1. Mg4TeS3 (P-43m): MS2 calculated band gap 2.49 eV
2. BaIrSiO6 (P312), +2% axial strain along [11-20] at fixed cross-section: DFT-PBEsol (remark: doubtful; without LO-TO splitting) top optical phonon 725 cm-1
3. MgPd5Se (P4/mmm): optB86b-vdW volume 16.0 Å³/atom
4. PdCo2InSb (P3m1): MACE-MPA-0 (machine-learned potential) volume 16.5 Å³/atom
5. cubic GaN, -1.5% strain applied along the [111] axis: DFT-PBEsol energy relative to the unstrained cell 3.160 meV/atom, uniaxial stress, positive in tension -5.418 GPa
6. InGaAlN3 (P3m1): BLYP (remark: doubtful) hole mass (harmonic mean over directions) 0.428 m_e
7. PbCd2SeS2 (Cm): MS1 mean electron mass 0.48 m_e
8. CaMgZn (I4mm): DFT (LDA) density of states within about 0.2 eV of the Fermi level 0.517 states/eV per atom, mean Fermi velocity 6.027 10⁵ m/s
9. Mg2LuNbO6 (R3): DFT-r2SCAN density 5.997 g/cm³, mean distance to the nearest neighbour 2.001 Å, lattice constant a 5.275 Å, lattice constant c 14.22 Å, mean distance from the Lu site to its 6 nearest neighbours 2.224 Å
10. Ga2SiSe (I-42d): DFT-r2SCAN mean electron mass 0.19 m_e
11. K2Mg2SbP (P4mm), superlattice with a 1 + 1 repeat: DFT-r2SCAN (remark: doubtful) hole mass (harmonic mean over directions) 0.602 m_e
12. GeSi5C5Sn (P3m1): DFT-r2SCAN calculated band gap 0.00 eV
13. Bi3InS6 (R3m): DFT (LDA) calculated band gap 0.47 eV
14. Ac2Se2Te (P-3m1): MACE-MPA-0+D3(BJ) (machine-learned potential) volume 33.6 Å³/atom
15. SnPt3Ge2 (P6/mmm): DFT-HSE06 calculated band gap 0.00 eV
16. Cr2Se3 (R-3c): DFT-r2SCAN lattice constant a 6.369 Å, lattice constant c 17.12 Å, density 5.649 g/cm³, mean distance to the nearest neighbour 2.520 Å; vs measured: Cr2Se3 (M (monoclinic, I2/m), C2/m): density = 5.8 g/cm³
17. A15 V3Ga, biaxial ε∥ = +3%, (001) plane: DFT-HSE06 volume 13.6 Å³/atom
18. PtAgCu (P3m1): EAM (force field) shear modulus (Hill average) 50.65 GPa, Young's modulus (Hill average) 136.3 GPa, elastic constant C11 256.1 GPa, elastic constant C12 131.8 GPa, elastic constant C13 88.06 GPa, elastic constant C33 213.5 GPa
19. CdHg2In3Sb3S3 (Cm): DFT-HSE06 (remark: doubtful: this method may have relaxed the cell to another structure than the given one) volume 31.4 Å³/atom
20. Sr2PtAgN (P4/mmm): r2SCAN+SOC calculated band gap 0.00 eV
21. Cs2Ag2ZrS3Se (P1): DFT-PBEsol static permittivity 9.3
22. AlGaTe3 (Cc), biaxial ε∥ = +1%, (100) plane: DFT-PBEsol volume 31.5 Å³/atom
23. YAgTe2 (P-3m1): RPA@r2SCAN energy of formation -1.07 eV/atom
24. MnNiAl (P4/nmm): DFT-HSE06 energy of formation 0.30 eV/atom